Computed values

We ran PBE0-1/3 on a sulfur dopant on a selenium site in GdNaSe<sub>2</sub> (R-3m) (S doping level: 7.14%) and found that its net magnetic moment of the simulation cell (spin only) is 49 μ_B and its largest local spin magnetic moment μ<sub>spin</sub> is 7.036 μ_B.

We ran DFT-PBEsol on a silver dopant on a cadmium site (site 2 of 2) in AlBiCd<sub>2</sub>O<sub>6</sub> (R3) (1/8 substitution) and found that its net magnetic moment of the simulation cell (spin only) is 1.064 μ_B and its largest local spin magnetic moment μ<sub>spin</sub> is 0.405 μ_B.

We ran DFT-r2SCAN on Mo substituting for Zn in ZnTa2O6 (P42/mnm) (1 in 4) and found that its net magnetic moment of the simulation cell (spin only) is 2 μ_B.

When a neutral cadmium-on-potassium antisite (8-fold site) in potassium hexachlorocadmate (R-3c) (periodic cell with 44 atoms) is calculated with Hartree-Fock, the net magnetic moment of the simulation cell (spin only) is 1 μ_B and the largest local spin magnetic moment μ<sub>spin</sub> is 0.453 μ_B.

When a neutral nitrogen vacancy defect in CoCNO<sub>2</sub>H<sub>5</sub>Cl<sub>2</sub> (C2/c) (periodic cell with 48 atoms) is calculated with r²SCAN+rVV10, the net magnetic moment of the simulation cell (spin only) is 11 μ_B and the largest local spin magnetic moment μ<sub>spin</sub> is 2.537 μ_B.

We ran TASK on a neutral manganese-on-selenium antisite in H<sub>2</sub>MnO<sub>5</sub>Se (C2/c) (periodic cell with 36 atoms) (remark: not the ground state) and found that its net magnetic moment of the simulation cell (spin only) is 21 μ_B and its largest local spin magnetic moment μ<sub>spin</sub> is 4.556 μ_B.

We ran DFT-PBEsol on a neutral Mn vacancy in HMnOCl (Cmc21) (32-atom cell) and found that its net magnetic moment of the simulation cell (spin only) is 5.03 μ_B and its largest local spin magnetic moment μ<sub>spin</sub> is 4.245 μ_B.

When Mn substituting for Hg in HgTe (P3221) (1 in 12) is calculated with r²SCAN+rVV10, the net magnetic moment of the simulation cell (spin only) is 5 μ_B and the largest local spin magnetic moment μ<sub>spin</sub> is 4.498 μ_B.

When a neutral phosphorus-on-indium antisite (site 2 of 2) in AlAs<sub>2</sub>In<sub>3</sub>P<sub>2</sub> (C2) (periodic cell with 32 atoms) is calculated with HSE03 (remark: doubtful), the net magnetic moment of the simulation cell (spin only) is 0.000 μ_B.

When a neutral N interstitial in VMnGaC (P-3m1) (32-atom cell) is calculated with DFT-PBEsol (remark: doubtful), the net magnetic moment of the simulation cell (spin only) is 15.97 μ_B.

When Mg substituting for Si (site 1 of 2) in SiO2 (C2/m) (1 in 12) is calculated with TM, the net magnetic moment of the simulation cell (spin only) is 2 μ_B and the largest local spin magnetic moment μ<sub>spin</sub> is 0.325 μ_B.

We ran DFT-PBEsol on Ce substituting for La (site 2 of 2) in CaLa2ZrO6 (R3) (1 in 6) and found that its net magnetic moment of the simulation cell (spin only) is 1 μ_B and its largest local spin magnetic moment μ<sub>spin</sub> is 0.931 μ_B.

When a neutral In vacancy (site 6 of 6) in In6N5As (P3m1) (36-atom cell) is calculated with MS0 (remark: doubtful: the moment doesn't fit the electron count, so bands are partly filled on this k-mesh), the net magnetic moment of the simulation cell (spin only) is 1.747 μ_B and the largest local spin magnetic moment μ<sub>spin</sub> is 0.395 μ_B.

When a neutral silicon vacancy defect in calcium hexafluorosilicate (R-3) (periodic cell with 32 atoms) is calculated with PBEsol+SOC, the net magnetic moment of the simulation cell (spin only) is 3.999 μ_B, the largest local spin magnetic moment μ<sub>spin</sub> is 0.588 μ_B and the maximum on-site orbital magnetic moment (absolute value) is 0.005 μ_B.

When As substituting for S in hexagonal La2O2S (P-3m1) (under +3% of biaxial strain in the (0001) plane, 25% As) is calculated with WC, the net magnetic moment of the simulation cell (spin only) is 1 μ_B and the largest local spin magnetic moment μ<sub>spin</sub> is 0.470 μ_B.

When a neutral fluorine vacancy defect (next to 1 Ni) in a sheet of Bi<sub>2</sub>F<sub>8</sub>Ni (periodic cell with 33 atoms) is calculated with DFT-PBEsol, the net magnetic moment of the simulation cell (spin only) is 5 μ_B and the largest local spin magnetic moment μ<sub>spin</sub> is 1.520 μ_B.

We ran DFT-HSE06 on a selenium dopant on an oxygen site (site 6 of 8) in GaO<sub>8</sub>V<sub>3</sub> (P1) (1/24 substitution) and found that its net magnetic moment of the simulation cell (spin only) is 6 μ_B.

When a W(Hg) center in stannite-type Cu₂HgSnTe₄ (1 in 4) is calculated with r²SCAN+D3(BJ) (remark: doubtful: the moment doesn't fit the electron count, so bands are partly filled on this k-mesh), the net magnetic moment of the simulation cell (spin only) is 1.331 μ_B and the largest local spin magnetic moment μ<sub>spin</sub> is 0.850 μ_B.

We ran DFT-PBEsol on a fluorine dopant on an oxygen site in ferric oxide (R-3c) (F doping level: 16.7%) (remark: doubtful: the cells may be in different spin or electronic states, so their differences needn't come from the stated change) and found that its net magnetic moment of the simulation cell (spin only) is 10.98 μ_B.

We ran DFT-r2SCAN on an iron dopant on a palladium site in KNaPdSe<sub>2</sub> (Cmc2<sub>1</sub>) (1/6 substitution) and found that its net magnetic moment of the simulation cell (spin only) is 4 μ_B and its largest local spin magnetic moment μ<sub>spin</sub> is 3.469 μ_B.

When a platinum dopant on a nickel site in nickel orthosilicate spinel (1/8 substitution) is calculated with DFT-r2SCAN, the net magnetic moment of the simulation cell (spin only) is 14 μ_B and the largest local spin magnetic moment μ<sub>spin</sub> is 1.694 μ_B.

We ran DFT-r2SCAN on a neutral aluminum vacancy defect (site 2 of 5) in Al<sub>5</sub>As<sub>8</sub>Ga<sub>2</sub>In (Cm) (periodic cell with 32 atoms) (remark: doubtful: the moment doesn't fit the electron count, so bands are partly filled on this k-mesh) and found that its net magnetic moment of the simulation cell (spin only) is 1.111 μ_B and its largest local spin magnetic moment μ<sub>spin</sub> is 0.323 μ_B.

We ran vdW-DF2 on an arsenic dopant on a selenium site in Al<sub>4</sub>CdP<sub>4</sub>Se (R3m) (1/4 substitution) (remark: doubtful: the moment doesn't fit the electron count, so bands are partly filled on this k-mesh) and found that its net magnetic moment of the simulation cell (spin only) is 0.555 μ_B and its largest local spin magnetic moment μ<sub>spin</sub> is 0.143 μ_B.

When a neutral silver-on-sulfur antisite in Ag<sub>3</sub>HfNaS<sub>4</sub> (P-43m) (periodic cell with 36 atoms) is calculated with SCAN+rVV10, the net magnetic moment of the simulation cell (spin only) is 0.996 μ_B and the largest local spin magnetic moment μ<sub>spin</sub> is 0.196 μ_B.